Computed values

HSE06-D3(BJ)//r2SCAN+rVV10 gives the etch step (*Ge)(*Si)(*SiH)SiH + F2(g) → (*Si)(*SiH)SiHF + *GeF (F2 breaking the Si-Ge back bond; Ge in place of one of the site's Si neighbours) on Si(100)-(2×1), with one H on each dimer atom (1.18 nm² cell) (remark: not checked against measurements) a ΔE_rxn (separated reactants → product) of -6.00 eV. optB88-vdW//rev-vdW-DF2 predicts that the reaction CH2NCH* → CH2N* + CH* on Mo/Si-terminated tetragonal MoSi2(110) (remark: not checked against measurements) has a reaction energy with each species adsorbed separately of -1.34 eV. optB88-vdW//r2SCAN+rVV10 gives the reaction Ru(PhEt)(Et-chd) → Ru(PhEt)* + Et-chd (Ru(PhEt)(Et-chd) = (1-ethyl-1,4-cyclohexadiene)(ethylbenzene)ruthenium) at a full inhibitor layer of bis(dimethylamino)dimethylsilane (bound by SiMe2(NMe2)2 + H* → SiC4H12N* + C2H7N; 2.1 per nm²) on amorphous SiO2 with 4.1 OH per nm² (1.45 nm² cell) (remark: not checked against measurements; a spectator ligand has slipped on or left its metal; one patch of a glass that a learned potential made; other bonds change too; the slab has a lower form) a ΔE_r for non-interacting reactants going to non-interacting products of 2.09 eV. RPBE//rev-vdW-DF2 gives the surface reaction MoO₂(C₂H₄)Cl_ads → MoO₂Cl_ads + C₂H₄_ads over Mo(110) (remark: this method puts whole depositions too far uphill) a reaction energy with each species adsorbed separately of -0.39 eV. rev-vdW-DF2 predicts that the reaction CH3CNCH* → CH3CNC* + H* on Ni-terminated δ-Ni2Si(100) (axes b < a < c) (remark: not checked against measurements) has a reaction energy with each species adsorbed separately of 0.18 eV. optB88-vdW//rev-vdW-DF2 gives the reaction Co(iPr-amd)2* + H* → Co(iPr-amd)* + HiPr-amd* on Al/Co-terminated CoAl(110) (HiPr-amd: N,N'-diisopropylacetamidine, iPr-amd: N,N'-diisopropylacetamidinate) (remark: this method puts whole depositions too far uphill; the program warned about an electronic state) a reaction energy with each species adsorbed separately of -0.43 eV. r2SCAN+rVV10//rev-vdW-DF2 predicts that the reaction CCHCHC(CH)CHC* → CCHCHC(C)CHC* + H* on Rh(111) (remark: not checked against measurements; the slab's lower magnetic state isn't used) has a reaction energy with each species adsorbed separately of -0.17 eV. r2SCAN+rVV10//rev-vdW-DF2 gives the reaction Al(CH3CH(CH2)CH3)Cl* → AlCl* + CH3CH(CH2)CH3* on Al-terminated RuAl(100) (remark: this method puts whole depositions too far uphill) a reaction energy with each species adsorbed separately of 0.66 eV.